| Crystal | Symmetry | System | Functional | Remark | Result |
|---|---|---|---|---|---|
| bixbyite Y₂O₃ | - | Sn-for-Y substitution, Y site surrounded by 6 O atoms averaging 2.28 Å away, m_tot(q = -2) = 1 μB, m_tot(q = -3) = 0 μB | HISS | one charge is never the lowest (negative U); such values missed their lab check | relaxation energy (charge -2, from the geometry of charge -3) 0.93 eV; Huang Rhys factor (charge -2, from the geometry of charge -3) 23; effective phonon energy (charge -2, along the -2/-3 configuration coordinate) 34 meV; relaxation energy (charge -3, from the geometry of charge -2) 0.92 eV; Huang Rhys factor (charge -3, from the geometry of charge -2) 23; effective phonon energy (charge -3, along the -2/-3 configuration coordinate) 33 meV |
| β-Si₃N₄ | - | pair made of a C-for-Si substitution and a Ge-for-Si substitution, net magnetization 0 μB (q = 0), 1 μB (q = -1), metastable geometry for q = 0 | DD-r2SCAN | such values missed their lab check | relaxation energy (charge 0, from the geometry of charge -1) 1.49 eV; Huang Rhys factor (charge 0, from the geometry of charge -1) 20; effective phonon energy (charge 0, along the 0/-1 configuration coordinate) 69 meV; effective phonon energy (charge -1, along the 0/-1 configuration coordinate) 42 meV; emission width at 0 K (hole capture at charge -1) 0.46 eV |
| wurtzite ZnO | - | C-for-O substitution, N↑ − N↓ equivalent to 3 μB at q = +1 and 2 μB at q = 0 | DFT-r2SCAN | one charge is never the lowest (negative U); such values missed their lab check | relaxation energy (charge +1, from the geometry of charge 0) 0.55 eV; Huang Rhys factor (charge +1, from the geometry of charge 0) 21; effective phonon energy (charge +1, along the +1/0 configuration coordinate) 19 meV; relaxation energy (charge 0, from the geometry of charge +1) 0.61 eV; Huang Rhys factor (charge 0, from the geometry of charge +1) 22; effective phonon energy (charge 0, along the +1/0 configuration coordinate) 22 meV |
| 4H-SiC | - | pair made of a vanadium-for-Si substitution and interstitial H, quasi-cubic Si site, spin moment 1 μB in charge state -1 and 2 μB in charge state -2 | HISS | such values missed their lab check | relaxation energy (charge -1, from the geometry of charge -2) 0.40 eV; Huang Rhys factor (charge -1, from the geometry of charge -2) 4.4; effective phonon energy (charge -1, along the -1/-2 configuration coordinate) 84 meV; relaxation energy (charge -2, from the geometry of charge -1) 0.40 eV; Huang Rhys factor (charge -2, from the geometry of charge -1) 4.5; effective phonon energy (charge -2, along the -1/-2 configuration coordinate) 82 meV |
| monoclinic HfO2 | P21/c | Si on Hf's site next to Si on Hf's site, net spin 1 μB at charge -1 and 0 μB at charge -2 | DFT-r2SCAN | one charge is never the lowest (negative U); such values missed their lab check | relaxation energy (charge -1, from the geometry of charge -2) 1.20 eV; Huang Rhys factor (charge -1, from the geometry of charge -2) 26; effective phonon energy (charge -1, along the -1/-2 configuration coordinate) 40 meV; relaxation energy (charge -2, from the geometry of charge -1) 0.98 eV; Huang Rhys factor (charge -2, from the geometry of charge -1) 23; effective phonon energy (charge -2, along the -1/-2 configuration coordinate) 36 meV |
| wurtzite BeO | P6₃mc | F-for-O substitution, net magnetization 1 μB (q = -2), 0 μB (q = -3), metastable geometry for q = -3 | HISS | one charge is never the lowest (negative U); such values missed their lab check | relaxation energy (charge -2, from the geometry of charge -3) 1.74 eV; Huang Rhys factor (charge -2, from the geometry of charge -3) 33; effective phonon energy (charge -2, along the -2/-3 configuration coordinate) 46 meV; relaxation energy (charge -3, from the geometry of charge -2) 2.11 eV; Huang Rhys factor (charge -3, from the geometry of charge -2) 35; effective phonon energy (charge -3, along the -2/-3 configuration coordinate) 54 meV |
| anatase TiO2 | I41/amd | vacancy of Ti, net spin 2 μB at charge 0 and 1 μB at charge -1, in a metastable form at charge -1 | HISS | one charge is never the lowest (negative U); such values missed their lab check | relaxation energy (charge 0, from the geometry of charge -1) 1.82 eV; Huang Rhys factor (charge 0, from the geometry of charge -1) 58; effective phonon energy (charge 0, along the 0/-1 configuration coordinate) 28 meV; relaxation energy (charge -1, from the geometry of charge 0) 2.07 eV; Huang Rhys factor (charge -1, from the geometry of charge 0) 41; effective phonon energy (charge -1, along the 0/-1 configuration coordinate) 47 meV |
| c-Si | - | pair made of Bi at a substitutional site and interstitial Cl, N↑ − N↓ equivalent to 0 μB at q = +2 and 1 μB at q = +1 | HISS | one charge is never the lowest (negative U); the pair isn't bound at some charges; such values missed their lab check | relaxation energy (charge +2, from the geometry of charge +1) 0.36 eV; Huang Rhys factor (charge +2, from the geometry of charge +1) 14; effective phonon energy (charge +2, along the +2/+1 configuration coordinate) 25 meV; effective phonon energy (charge +1, along the +2/+1 configuration coordinate) 15 meV; emission width at 0 K (hole capture at charge +1) 0.22 eV |
| beta-Ga2O3 | C2/m | P on O's site, on the O site with 4 Ga neighbours at a mean 2.01 Å, and after taking an electron on the O site with 3 Ga neighbours at a mean 1.87 Å, net spin 0 μB at charge +7 and 1 μB at charge +6 | HISS | it has rearranged away from the named sites; the same atoms are lower as another defect; one charge is never the lowest (negative U); an unsure charge correction; such values missed their lab check | relaxation energy (charge +7, from the geometry of charge +6) 2.65 eV |
| wurtzite GaN | P63mc | Li on Ga's site next to interstitial F, net spin 0 μB at charge -1 and 1 μB at charge -2 | DD-r2SCAN | a lower electronic state was found; from an extrapolated curve; such values missed their lab check | relaxation energy (charge -2, from the geometry of charge -1) 4.36 eV |
| wurtzite AlN | P6₃mc | pair made of a Zn-for-Al substitution and interstitial H, N↑ − N↓ equivalent to 1 μB at q = +1 and 0 μB at q = 0 | DFT-r2SCAN | one charge would lose its carrier to a band; from an extrapolated curve; such values missed their lab check | relaxation energy (charge +1, from the geometry of charge 0) 0.34 eV; Huang Rhys factor (charge +1, from the geometry of charge 0) 5.6 |
| diamond-cubic Ge | Fd-3m | pair made of In at a substitutional site and N at a substitutional site, N↑ − N↓ equivalent to 0 μB at q = 0 and 1 μB at q = -1 | HISS | depends on the cell's size; such values missed their lab check | relaxation energy (charge 0, from the geometry of charge -1) 0.04 eV; Huang Rhys factor (charge 0, from the geometry of charge -1) 2.1; effective phonon energy (charge 0, along the 0/-1 configuration coordinate) 17 meV; relaxation energy (charge -1, from the geometry of charge 0) 0.03 eV; Huang Rhys factor (charge -1, from the geometry of charge 0) 1.9; effective phonon energy (charge -1, along the 0/-1 configuration coordinate) 16 meV |
| monoclinic ZrO2 | P21/c | interstitial N, net spin 1 μB at charge +4 and 0 μB at charge +3, in a metastable form at charge +3 | DD-r2SCAN | one charge is never the lowest (negative U); such values missed their lab check | relaxation energy (charge +4, from the geometry of charge +3) 1.65 eV; Huang Rhys factor (charge +4, from the geometry of charge +3) 31; effective phonon energy (charge +4, along the +4/+3 configuration coordinate) 49 meV; relaxation energy (charge +3, from the geometry of charge +4) 1.92 eV; Huang Rhys factor (charge +3, from the geometry of charge +4) 33; effective phonon energy (charge +3, along the +4/+3 configuration coordinate) 56 meV |
| zinc-blende SiGe | - | pair made of a P-for-Si substitution and a Si-site vacancy, chemically ordered alloy, total spin moment of 1 μ_B in the 0 charge state and 2 μ_B in the -1 charge state | DFT-HSE06 | the spin is unsure; the same atoms are lower as another defect; such values missed their lab check | relaxation energy (charge 0, from the geometry of charge -1) 0.11 eV; Huang Rhys factor (charge 0, from the geometry of charge -1) 11; effective phonon energy (charge 0, along the 0/-1 configuration coordinate) 9 meV; relaxation energy (charge -1, from the geometry of charge 0) 0.15 eV; Huang Rhys factor (charge -1, from the geometry of charge 0) 16; effective phonon energy (charge -1, along the 0/-1 configuration coordinate) 9 meV |
| α-quartz GeO₂ | - | interstitial H, N↑ − N↓ equivalent to 0 μB at q = +1 and 1 μB at q = 0 | HISS | one charge is never the lowest (negative U); from an extrapolated curve; such values missed their lab check | relaxation energy (charge 0, from the geometry of charge +1) 2.61 eV; Huang Rhys factor (charge 0, from the geometry of charge +1) 100 |
| zinc-blende GaP | F-43m | Ni-for-Ga substitution, N↑ − N↓ equivalent to 2 μB at q = -1 and 1 μB at q = -2 | DD-r2SCAN | such values missed their lab check | relaxation energy (charge -1, from the geometry of charge -2) 0.18 eV; Huang Rhys factor (charge -1, from the geometry of charge -2) 8.7; effective phonon energy (charge -1, along the -1/-2 configuration coordinate) 19 meV; relaxation energy (charge -2, from the geometry of charge -1) 0.17 eV; Huang Rhys factor (charge -2, from the geometry of charge -1) 8.3; effective phonon energy (charge -2, along the -1/-2 configuration coordinate) 18 meV |